Compound; System; Theory; Remark; Result
PtF6 adsorbed on Si-terminated PtSi(011) (axes b < a < c) precovered with 17.7 Pt per nm²; 1.58 nm² cell; RPBE//rev-vdW-DF2; the same calculation in rev-vdW-DF2 missed its lab check on clean surfaces; energy of adsorption (negative = exothermic) -2.70 eV
hydroxylated m-HfO2(-111) slab with 2.3 singly coordinated and 2.3 bridge-bonded OH groups per nm² of surface; "C atom (bonded to 3 H and N; one of 4 alike) of intact adsorbed W(NtBu)2(NMe2)2, coverage 0.57 per nm²"; r²SCAN ΔSCF on r²SCAN+rVV10 geometries; "its lab check passed, but had no case like this; at best metastable, as a reacted form is lower"; C 1s binding energy (referenced to the vacuum level of the adsorbate-free surface, calibrated to one measured line) 289.86 eV